Calculated properties

| Compound | Space group | System | Method | Remark | Result |
|---|---|---|---|---|---|
| OH-terminated amorphous SiO2 (4.1 OH nm⁻²) | - | band of the bend of OH bonded to Si (mixed with the motion of the slab's own bonds; one mode per cell) at the reacting site after the step O-H* + (O)2HfCl2* → (O)3HfCl* + HCl (earlier: HfCl4 binds at O-H and loses Cl as HCl, then the grafted group loses Cl as HCl to another O-H), cell covering 1.5 square nanometres | PBEsol | not checked against measurements; one small patch, and a learned potential made the glass; the product may have lower forms; less sure, as it couples to atoms that were held | infrared intensity (per cell, field normal to the surface) 32 km/mol |
| a-Ta2O5 | - | reaction Ta-O + HBr → Ta-Br + H-O of one molecule with one Ta-O bond, a single typical 1.93 Å bond between the attacked Ta (bound to 5 O) and the leaving O (bound to 2 Ta, bond angle 135°) | PBE0-D3(BJ) on r2SCAN+rVV10 geometries | a learned potential made the glass | calculated gap of the cell at Γ (before the molecule comes) 5.48 eV; calculated gap of the cell at Γ (with the molecule beside it, before it reacts) 5.33 eV |
| hydroxylated monoclinic ZrO2(001), with 7.5 bridging OH per nm² | - | Hf atom (in Cl2HHfO; bonded to O and 2 Cl, and to 3 O of the surface) of the adsorbed product of the step O-HfCl3* + H2O → O-HfCl2(OH)* + HCl (earlier: HfCl4 binds at O-H and loses Cl as HCl), coverage 0.93 per nm² | HSE06 ΔSCF on r2SCAN+rVV10 geometries | its lab check passed, but had no case like this; its calibration, in a metal, may not carry over; the product may have lower forms; less sure for a transition metal in a compound | core-level Hf 4f7/2 binding energy (from the vacuum level of the adsorbate-free surface, calibrated to one measured line) 21.79 eV |
| gallium zinc oxide (amorphous, 1 Ga per 5 Zn) | - | O atom (neighbours Zn at 1.87 Å (which has 4 O), Ga at 1.87 Å (3 O), Zn at 1.91 Å (4 O); 2.42 Å from the defect) at an O vacancy (charge 0; the missing O was bonded to 1 Ga and 3 Zn; nearest metals Ga at 1.5 Å, Zn at 1.6 Å, Zn at 2.7 Å, Zn at 2.8 Å and Zn at 3.1 Å) | LAK with a full core hole on r2SCAN geometries | such values missed their lab check; a learned potential made the glass | shift of the onset of the O K-edge absorption (relative to the same atom without the defect) -0.53 eV; shift of the centroid of the O K-edge absorption (relative to the same atom without the defect) 0.33 eV |
| antipolar orthorhombic (Pbca) Hf0.25Zr0.75O2 with Ga on 12.5% of the cation sites and compensating vacancies on 3.12% of the O sites | - | stress-free, one quasi-random Zr21Hf7Ga4O62 cell | r2SCAN+rVV10 | not checked against measurements; the polar phase is strongly distorted | energy relative to the polar Pca21 phase 18.8 meV per formula unit |
| gas-phase dissociative electron attachment e⁻ + S(OEt)2 → S(OEt)⁻ + OEt | - | - | PBE0-D3(BJ)//ωB97X-D3(BJ) | not checked against measurements; a structure keeps a stray imaginary mode | thermochemical threshold energy at 0 K 0.98 eV |
| cyclo[CCH(O)CH2CH2CCHCH2CH2]* + O* → cyclo[CCCH2CH2CCH(O)CH2CH2]* + OH* on Ir(100) | - | - | harmonic transition-state theory on r2SCAN+rVV10//rev-vdW-DF2 | the same calculation in rev-vdW-DF2 missed its lab check on barriers | log10 of the forward rate constant in s⁻¹ (200 °C, per site at unit coverages) 2.5; log10 of the forward rate constant in s⁻¹ (300 °C, per site at unit coverages) 4.3; log10 of the forward rate constant in s⁻¹ (400 °C, per site at unit coverages) 5.6; log10 of the backward rate constant in s⁻¹ (300 °C, per site at unit coverages) -1.3 |
| 4H-carborundum | P6_3mc | Ir_i, 4H polytype, charge +2, spin 1/2, about Cs symmetry, nucleus: Ir with 6 C at 2.17 to 2.36 Å and 5 Si at 2.18 to 2.63 Å, part of the defect and with the most spin | DD-PBE0 on HSE06 geometries | transition-metal guests' couplings missed their lab check; this charge is never the stable one; sensitive to the k-mesh; the orbital term is left out, and may be large; the isotropic part lacks core polarization | axial ¹⁹³Ir hyperfine coupling b (A∥ = a + 2b) 14.9 MHz |
| trigonal tungsten hemicarbide | P-31m | interstitial vanadium diffusion | r2SCAN | not checked against measurements | migration barrier (within the (001) plane) 1.19 eV; migration barrier (in all three dimensions) 2.07 eV; solution energy at the highest saddle (against bulk V) 5.04 eV |
| aqueous oxidation of the Si-H bond of SiH3-H by peracetic acid with HF | - | microsolvated by 3 additional waters, 1 M etchant with its components preassociated, oxidation in a single step | ωB97M-V/SMD//B3LYP-D4 | this method missed its lab check | gas-phase electronic part of the Gibbs energy barrier at 25 °C 131.3 kJ/mol; continuum solvation part of the Gibbs energy barrier at 25 °C -31.3 kJ/mol; zero-point part of the Gibbs energy barrier at 25 °C -1.8 kJ/mol; thermal enthalpy part of the Gibbs energy barrier at 25 °C -2.0 kJ/mol; entropic (-TΔS) part of the Gibbs energy barrier at 25 °C 43.5 kJ/mol |
| hydroxylated α-Al2O3(0001), with 15.3 bridging OH per nm² | - | band of the O-H stretch of hydrogen-bonded OH bonded to two Al (one mode per cell) at the reacting site before the step O-H* + O-SiMe2(NMe2)* → (O)2SiMe2* + HNMe2 (earlier: SiMe2(NMe2)2 binds at O-H and loses NMe2 as HNMe2), 1.4 nm² cell | PBEsol | - | mean length of the stretching bonds 1.012 Å |
| hydroxylated (001) surface of anatase TiO2, bearing 4.7 terminal OH groups per square nanometre | - | reaction O-H* + Ti(C5Me5)(OMe)3 → O-Ti(C5Me5)(OMe)2* + MeOH (first ligand exchange), cell cross-section 1.28 nm² parallel to the surface | RPBE//r2SCAN+rVV10 | not checked against measurements | adsorption energy before reaction (negative if bound) -0.02 eV; reaction energy (from the separated reactants to the separated products) 0.76 eV; reaction energy (from the separated reactants to the separated products, at the best site found) 0.35 eV; reaction energy (from the separated reactants to the adsorbed products, before desorption) 1.06 eV; desorption energy of the gaseous product -0.30 eV |
| interstitial F in amorphous In-Ga oxide (In:Ga = 1:5) | - | at a site where it rests at charge -1 as a fluoride ion, with F bonded to Ga at 2.08 Å, Ga at 2.09 Å, Fermi level at the conduction band minimum, against ½F2 | HSE06 | a learned potential made the glass; not checked against measurements; one site in one model; includes a lasting rearrangement of the glass | formation energy (charge -1) -3.42 eV |
| zinc blende indium monophosphide | F-43m | (N_P + v_In) complex, charge -2, spin 1/2, about Cs symmetry, nucleus: In with 4 P at 2.53 to 2.60 Å, 6.37 Å from the atom with the most spin, mean of 2 alike | HSE06 | the isotropic part lacks core polarization | principal ¹¹⁵In hyperfine value (smallest in size) 33.0 MHz; principal ¹¹⁵In hyperfine value (middle in size) 33.3 MHz; principal ¹¹⁵In hyperfine value (largest in size) 43.7 MHz |
| a single Sb adatom at an A step (with a square microfacet) of Pd(111) | - | - | transition-state theory on PBEsol | the same calculation in r2SCAN+rVV10 missed its lab check on barriers | rate per path of hopping on the terrace (25 °C) 2.4e+10 s⁻¹; rate per path of hopping on the terrace (100 °C) 6.1e+10 s⁻¹ |
| amorphous In2O3 | - | O atom (bonded to 3 In; 3.98 Å from the defect) at an O vacancy holding one H (charge -1; as H on metal; the missing O was bonded to 4 In; nearest metals In at 1.9 Å, In at 2.2 Å, In at 2.4 Å, In at 2.4 Å and In at 3.4 Å) | HSE06 on r2SCAN geometries | such values missed their lab check; a learned potential made the glass; it may ionize in a larger cell; metals trap two of the electrons, and in HSE06 such forms are almost never as stable as charge +1; includes a lasting rearrangement of the glass | quadrupole coupling C_Q of ¹⁷O 5.38 MHz |
| HfO2 (monoclinic, (001) orientation) on SiO2 (amorphous) | - | O vacancy (charge 0; 3.4 Å into the amorphous SiO2 from the interface; nearest its centre are Si at 1.3 Å, Si at 1.4 Å and O at 2.5 Å) in a stack | PBEsol on HSE06 geometries | atoms' shifts narrowly missed their lab check; one small model of the interface | initial-state Si 2p binding-energy shift caused by the defect (one atom 3.5 Å from the defect's centre) 0.04 eV; initial-state Si 2p binding-energy shift caused by the defect (mean over 2 atoms 3.6 Å from the defect's centre) 0.03 eV; initial-state Si 2p binding-energy shift caused by the defect (one atom 3.7 Å from the defect's centre) -0.01 eV; initial-state O 1s binding-energy shift caused by the defect (one atom 3.8 Å from the defect's centre) -0.01 eV; initial-state O 1s binding-energy shift caused by the defect (mean over 2 atoms 3.9 Å from the defect's centre) -0.01 eV; initial-state Si 2p binding-energy shift caused by the defect (one atom 4.0 Å from the defect's centre) 0.09 eV |
| amorphous Ga-Zn oxide (Ga:Zn = 1:1) | - | Zn atom (with a share of the trapped electrons; neighbours O at 1.92, 1.99 and 2.00 Å; nearest metal Zn at 2.55 Å; 1.64 Å from the defect) at an O vacancy (charge 0; the missing O was bonded to 1 Ga and 3 Zn; nearest metals Zn at 1.6 Å, Zn at 1.6 Å, Zn at 1.9 Å, Ga at 2.2 Å and Ga at 3.2 Å) | r2SCAN | such values missed their lab check; a learned potential made the glass | quadrupole coupling C_Q of ⁶⁷Zn -15.2 MHz; field-gradient asymmetry η 0.35 |
| Σ5 (001) coincidence-site-lattice twist boundary decorated with tin in body-centred cubic molybdenum | - | dopant on Mo site, 1.01 dopant atoms/nm² | r2SCAN | - | shortest Sn-Mo distance 2.76 Å; Bader charge of the Sn solute -0.18 e; expansion normal to the boundary, relative to the clean one 0.05 Å |
| non-crystalline In–Ga–Zn oxide with [In]:[Ga]:[Zn] = 2:1:1 | - | In atom (bonded to 5 O; 3.55 Å from the defect) at an O vacancy with one H 3.4 Å away (charge -1; as H on metal; the missing O was bonded to 3 In and 1 Zn; the metals nearest to the vacant site are Ga at 1.6 Å, In at 1.7 Å, In at 2.4 Å, Zn at 3.0 Å and In at 3.6 Å) | r2SCAN | such values missed their lab check, which had only other elements; a learned potential made the glass; metals trap two of the electrons, and in HSE06 such forms are almost never as stable as charge +1 | quadrupole coupling C_Q of ¹¹⁵In -134 MHz; field-gradient asymmetry η 0.74 |
| InN in the P63mc structure containing 4.5×10²⁰ tin impurities per cubic centimeter on 1.39% of the indium lattice positions | - | neutral dopants on a regular lattice, r2SCAN cell of the dopant-free crystal, SOC off | TASK on r2SCAN geometries | not checked against measurements | shift of the valence band edge on doping (aligned at the host's cores) -0.025 eV; spectral weight kept by the valence band edge 99 %; share of the valence band edge on Sn 0.1 %; shift of the conduction band edge on doping (aligned at the host's cores) -0.058 eV; spectral weight kept by the conduction band edge 99 %; share of the conduction band edge on Sn 0.9 % |
| amorphous Al2O3 on amorphous InGaZnO4 | - | In atom (bonded to 1 H at 1.92 Å and 5 O at 2.06 to 2.40 Å; bonded to the added H; 6.3 Å into the amorphous InGaZnO4 from the interface) at an O vacancy with added 2 H (charge +2; 6.8 Å into the amorphous InGaZnO4 from the interface) in a stack | HSE06 ΔSCF | atoms' shifts narrowly missed their lab check; one small model of the interface; includes a wider rearrangement of the stack; atoms move off their sites | core-level In 3d binding-energy shift (relative to the same atom without the defect) 0.84 eV |
| antipolar orthorhombic (Pbca) HfO2 doped with 6.25 cat.% Sc, charge-compensated by oxygen vacancies on 1.56% of the O sites | - | epitaxially strained to the (001) plane of the polar phase at -2% biaxial strain, in its own lowest-energy orientation, single Hf30Sc2O63 SQS | r2SCAN | not checked against measurements | shortest edge of the pseudocubic cell 4.929 Å; middle edge of the pseudocubic cell 5.135 Å; longest edge of the pseudocubic cell 5.236 Å |
| Cl-doped cubic ZnS (F-43m) with 6.25% of the S sites substituted (1.6×10²¹ cm⁻³) | - | ordered neutral dopants, r2SCAN lattice parameters of the pristine host, site symmetry -43m | r2SCAN | not checked against measurements | mean nearest-neighbor distance of Cl 2.535 Å; displacement of Cl from the lattice site 0.00 Å; mean nearest-neighbor distance of the replaced atom in the undoped host 2.334 Å |
| RuAl | Pm-3m | rearranged defect that replaces one Al with O | RPBE | not checked against measurements; it's magnetic in only some functionals | formation energy relative to that of off-center O on Al's site -0.58 eV |
| antipolar Pbca phase of Hf0.5Zr0.5O2 with 6.25% of the cations replaced by La, another 3.12% by Ce and 1.56% of the O atoms removed for charge compensation | - | fully relaxed Zr15Hf14La2CeO63 supercell, one special quasi-random structure | r2SCAN | not checked against measurements | shortest edge of the pseudocubic cell 5.072 Å; middle edge of the pseudocubic cell 5.150 Å; longest edge of the pseudocubic cell 5.286 Å |
| indium zinc oxide (amorphous, 1 In per 1 Zn) | - | O atom (bonded to 4 Zn; 3.47 Å from the defect) at an O vacancy (charge 0; the missing O was bonded to 1 In and 3 Zn; nearest metals In at 1.5 Å, Zn at 1.9 Å, Zn at 2.2 Å, Zn at 2.9 Å and Zn at 3.3 Å) | LAK on r2SCAN geometries | such values missed their lab check; a learned potential made the glass | quadrupole coupling C_Q of ¹⁷O 2.40 MHz |
| non-crystalline In–Ga–Zn oxide with [In]:[Ga]:[Zn] = 3:2:1 | - | O atom (bonded to 3 In at 2.07 to 2.15 Å), defect-free quenched configuration #3 | r2SCAN with semicore states | such values missed their lab check; a learned potential made the glass | quadrupole coupling C_Q of ¹⁷O 4.18 MHz |
| an extra W atom in amorphous SiO2 | - | charge +1, mean over cells | HSE06 on r2SCAN geometries | the same calculation in r2SCAN missed its lab check; a learned potential made the glass; an electronic state is unsure | barrier to migrate 10 Å from its lowest site 2.02 eV |
| bare monoclinic HfO2(-111) | - | band of the rock of CH3 bonded to Si (the highest in wavenumber of 3 such; 2 modes per cell) at the reacting site after the step SiMe2(NMe2)2 → SiMe2(NMe2)* + NMe2*, 1.3 nm² cell | PBEsol | not checked against measurements; the product may have lower forms | infrared intensity (per cell, field normal to the surface) 3.2 km/mol |
| α-germanium | - | (Ga_Ge + v_Ge) complex, at the measured lattice, charge 0, spin 1/2, about Cs symmetry, nucleus: Ge with 4 Ge at 2.45 to 2.48 Å, 5.91 Å from the atom with the most spin, mean of 2 alike | r2SCAN on HSE06 geometries | sensitive to the k-mesh | net spin on the atom (in its Voronoi cell) 0.028 electrons |
| pristine InAs(110) | - | surface In atom (bonded to 3 As, and to N of the adsorbate; 0.2 Å below the adsorbate-free surface's top heavy atom) beside the adsorbed product of the step NH3 → NH2* + H* (NH3 dissociates at a bond to H), areal coverage of 0.64 per square nanometer | r2SCAN+rVV10 | the product may have lower forms | shortest bond length In-As 2.62 Å; longest bond length In-As 2.77 Å; bond length In-N (to the adsorbate) 2.07 Å |